Computed values

| Crystal | Case | Theory | Remark | Minimum Zr–O bond length [Å] | Longest Zr-O bond distance [Å] | Surface–adsorbate Zr–F bond length [Å] |
|---|---|---|---|---|---|---|
| bare monoclinic-phase ZrO2 (-111) substrate | surface Zr atom (bonded to 6 O, and to F of the adsorbate; 1.1 Å below the adsorbate-free surface's top heavy atom; one of 3 alike) beside intact adsorbed WF6, coverage 0.75 per nm² | r2SCAN+rVV10 | at best metastable, as a reacted form is lower | 2.04 | 2.30 | 2.30 |